HfGeN2 (space group P-6m2) by LDA (remark: doubtful) → density of states within about 0.2 eV of the Fermi level 0.246 states/eV per atom, mean Fermi velocity 2.380 10⁵ m/s
ordered AlP0.5As0.5 (space group R-3m) by GFN1-xTB (tight binding) (remark: without LO-TO splitting) → highest zone-center phonon frequency 273 cm⁻¹
PtCuAl (space group P3m1) by PBEsol → formation energy -0.3 eV per atom
ordered Sc0.5Al0.5N (space group P4/mmm), -1.5% uniaxial strain parallel to [110] by LDA → mean electron effective mass 0.19 electron masses
KYS2 (space group R-3m) by PET-OMat-S (machine-learned potential) → formation energy -1.9 eV per atom
cubic TaC, under 16 GPa by r²SCAN (remark: without LO-TO splitting) → highest zone-center phonon frequency 587 cm⁻¹
In2AlAs3 (space group I-4m2) by PBEsol → bulk modulus 61 GPa
TiPt2 (space group Cmmm) by PBEsol → spin polarisation near the Fermi level 21.03 %, shear modulus (Hill average) 106.2 GPa, Young's modulus (Hill average) 278.2 GPa, Poisson's ratio (Hill average) 0.310, longitudinal speed of sound in a polycrystal 4.869 km/s, transverse speed of sound in a polycrystal 2.554 km/s